DFT results

1. Si, substitutional S atom, spin-polarized, total moment 0 μB at charge state +2 and 1 μB at charge state +1: DD-r2SCAN (remark: such values missed their lab check) relaxation energy (charge +2, from the geometry of charge +1) 0.03 eV, Huang Rhys factor (charge +2, from the geometry of charge +1) 0.80, effective phonon energy (charge +2, along the +2/+1 configuration coordinate) 36 meV, relaxation energy (charge +1, from the geometry of charge +2) 0.03 eV, Huang Rhys factor (charge +1, from the geometry of charge +2) 0.81, effective phonon energy (charge +1, along the +2/+1 configuration coordinate) 37 meV
2. monoclinic ZrO$_2$ in No. 14, Si substituting for Zr, net magnetization 0 μB (q = 0), 1 μB (q = -1), metastable geometry for q = 0: DD-r2SCAN (remark: such values missed their lab check) relaxation energy (charge 0, from the geometry of charge -1) 2.02 eV, Huang Rhys factor (charge 0, from the geometry of charge -1) 42, effective phonon energy (charge 0, along the 0/-1 configuration coordinate) 45 meV, effective phonon energy (charge -1, along the 0/-1 configuration coordinate) 26 meV
3. GaN, interstitial H neighboring Li substituting for Ga, spin-polarized, total moment 2 μB at charge state +1 and 1 μB at charge state 0: HISS (remark: such values missed their lab check) relaxation energy (charge +1, from the geometry of charge 0) 0.75 eV, Huang Rhys factor (charge +1, from the geometry of charge 0) 19, effective phonon energy (charge +1, along the +1/0 configuration coordinate) 36 meV, relaxation energy (charge 0, from the geometry of charge +1) 0.85 eV, Huang Rhys factor (charge 0, from the geometry of charge +1) 20, effective phonon energy (charge 0, along the +1/0 configuration coordinate) 39 meV
4. baddeleyite-type HfO$_2$, interstitial N neighboring interstitial H, net magnetization 0 μB (q = +2), 1 μB (q = +1), metastable geometry for q = +1: DD-r2SCAN (remark: one charge is never the lowest (negative U); such values missed their lab check) relaxation energy (charge +2, from the geometry of charge +1) 1.20 eV, Huang Rhys factor (charge +2, from the geometry of charge +1) 32, effective phonon energy (charge +2, along the +2/+1 configuration coordinate) 32 meV, effective phonon energy (charge +1, along the +2/+1 configuration coordinate) 32 meV
5. α-Al$_2$O$_3$, Br substituting for O, spin-polarized, total moment 0 μB at charge state +5 and 1 μB at charge state +4: DD-r2SCAN (remark: it has rearranged away from the named sites; one charge is never the lowest (negative U); an unsure charge correction; such values missed their lab check) relaxation energy (charge +5, from the geometry of charge +4) 2.57 eV, Huang Rhys factor (charge +5, from the geometry of charge +4) 40, effective phonon energy (charge +5, along the +5/+4 configuration coordinate) 60 meV, relaxation energy (charge +4, from the geometry of charge +5) 2.35 eV, Huang Rhys factor (charge +4, from the geometry of charge +5) 57, effective phonon energy (charge +4, along the +5/+4 configuration coordinate) 37 meV
6. AlN, Ge substituting for N, spin-polarized, total moment 2 μB at charge state +3 and 3 μB at charge state +2: DD-r2SCAN (remark: one charge is never the lowest (negative U); such values missed their lab check) relaxation energy (charge +3, from the geometry of charge +2) 1.09 eV, relaxation energy (charge +2, from the geometry of charge +3) 2.75 eV
7. beta-Si$_3$N$_4$, native Si interstitial, spin-polarized, total moment 1 μB at charge state -1 and 0 μB at charge state -2: hybrid DFT (HSE06) (remark: such values missed their lab check) relaxation energy (charge -1, from the geometry of charge -2) 1.58 eV, Huang Rhys factor (charge -1, from the geometry of charge -2) 42, effective phonon energy (charge -1, along the -1/-2 configuration coordinate) 34 meV, relaxation energy (charge -2, from the geometry of charge -1) 0.92 eV, Huang Rhys factor (charge -2, from the geometry of charge -1) 23, effective phonon energy (charge -2, along the -1/-2 configuration coordinate) 34 meV
8. α-quartz SiO$_2$, O-site vacancy neighboring Sn substituting for Si, spin-polarized, total moment 1 μB at charge state +1 and 0 μB at charge state 0: DFT (r2SCAN) (remark: one charge is never the lowest (negative U); such values missed their lab check) relaxation energy (charge 0, from the geometry of charge +1) 2.26 eV